{"formula": "FePd₂Sc₆", "sg": "P6̄2m, hexagonal", "case": "(101̄0) slab", "xc": "r²SCAN", "surface energy per unit area [J m-2]": 1.20}
{"formula": "hexagonal FSY", "xc": "r2SCAN+rVV10", "density [g/cm^3]": 3.96, "energy above the lowest-energy combination of other phases [meV atom⁻¹]": 69, "cohesive energy [eV atom⁻¹]": 6.10, "measured": "density 3.93 g/cm³ (hexagonal β, 293 K, directly measured, not X-ray, direct density measurement)"}
{"formula": "Cd₆Sb₂Te₄Zn", "sg": "C2/c, monoclinic", "case": "(001) slab", "xc": "r2SCAN+rVV10", "surface energy per unit area [J m-2]": 0.42}
{"formula": "BiAu4Sb4P7F48", "sg": "P1", "xc": "HSE06+D3", "formation energy per atom [eV atom⁻¹]": -2.27}
{"formula": "Ca₁₀H₄O₂₆Ti₉", "sg": "Pm, monoclinic", "xc": "r2SCANh", "net magnetic moment μ [Bohr magnetons per atom]": 0.00}
{"formula": "Al₂As₄CdSn", "sg": "I4̄, tetragonal", "xc": "a fit to the RPA's screening (on r2SCAN's bands)", "range-separation parameter [Å⁻¹]": 1.17}
{"formula": "Si6O11S2", "sg": "C2", "xc": "r²SCAN", "calculated Eg^dir [eV]": 2.36}
{"formula": "Rb2MgZn2Sn2S8", "sg": "C2", "xc": "HSE", "calculated Eg^dir [eV]": 2.64, "calculated Eg (with SOC) [eV]": 2.57}
{"formula": "Ag₂Au₂₁Ba₄Cs₂", "sg": "C2/m, monoclinic", "xc": "r²SCAN", "formation energy per atom [eV atom⁻¹]": -0.41}
{"formula": "wolframite-type GaTaO4", "sg": "P2/c", "xc": "an optimally tuned hybrid (PBE-based, with a spin-orbit correction)", "calculated lowest direct band gap minus fundamental band gap from the optimally tuned hybrid [eV]": 0.21}
{"formula": "Ag₂AlCd₂O₁₂V₃", "sg": "Cc, monoclinic", "xc": "GGA-PBEsol", "bulk modulus [GPa]": 102}
{"formula": "Mn2AsTe", "sg": "P-6m2", "xc": "r²SCAN", "net magnetic moment μ [Bohr magnetons per atom]": 0.00}
{"formula": "Au₃Re₃Ti₄W₅", "sg": "I4mm, tetragonal", "xc": "r²SCAN", "calculated bandgap energy [eV]": 0.00}
{"formula": "As₃₀B₂₈NiSi₄", "sg": "Cm, monoclinic", "xc": "r²SCAN", "formation energy per atom [eV atom⁻¹]": -0.07}
{"formula": "Ir₃RuY₂", "sg": "R3̄m, rhombohedral", "case": "(011̄2) slab", "xc": "r²SCAN", "surface energy per unit area [J m-2]": 2.09}
{"formula": "As₄Fe₅", "sg": "I4/m, tetragonal", "xc": "OFR2", "density [g/cm^3]": 7.53, "DOS at EF [per eV per atom]": 0.39}
{"formula": "inverse spinel Al₂NiO₄", "sg": "Imma, orthorhombic", "xc": "r2SCAN+U", "calculated bandgap energy [eV]": 4.03, "measured": "Al2NiO4 (spinel, Fd-3m): optical gap 3.34 eV (ceramic, 298 K, direct-transition plot, UV-Vis absorption)"}
{"formula": "Ba3Cu4", "sg": "R-3m", "xc": "rev-vdW-DF2", "volume per atom [Å³/atom]": 29.9}
{"formula": "Ba16Y7AuMo8O48", "sg": "C2/m", "xc": "r2SCAN+U", "density [g/cm^3]": 6.33, "energy above the lowest-energy combination of other phases [meV atom⁻¹]": 34}
{"formula": "Ba₄Mn₈O₂₇Sr₅Ti", "sg": "R3m, rhombohedral", "xc": "a learned potential, on slabs that it relaxed and DFT didn't", "average surface energy of the equilibrium crystal shape from slabs relaxed with a machine-learned potential rather than DFT [J m-2]": 1.02, "Wulff area fraction of the main facet family from slabs relaxed with a machine-learning potential but not with DFT [%]": 60, "Wulff shape flatness (MLIP-relaxed slabs, no DFT relaxation)": 1, "elongation of the Wulff construction from slabs optimized with a machine learning interatomic potential but not with DFT": 1.85, "Wulff particle sphericity Ψ (surface slabs relaxed by a machine-learning force field, not DFT)": 0.89}
{"formula": "OPYZn", "sg": "R3̄m, rhombohedral", "xc": "r²SCAN", "volume per atom [Å³/atom]": 16.4}
{"formula": "NiPt₃Si₄", "sg": "Pm, monoclinic", "case": "Hᵢ", "xc": "GGA-PBEsol", "Eb of one added H atom [eV]": -1.11, "change in cell volume induced by one extra hydrogen atom [Å³]": 4.1, "change in the cell's net magnetic moment due to a single hydrogen interstitial [μB]": 0.00}
{"formula": "As₃CaK₂Ta", "sg": "Pnma, orthorhombic", "xc": "HSE", "calculated bandgap energy [eV]": 1.25}
{"formula": "K3Y2(AsO4)3", "sg": "Ia-3d", "xc": "HSE", "volume per atom [Å³/atom]": 14.8}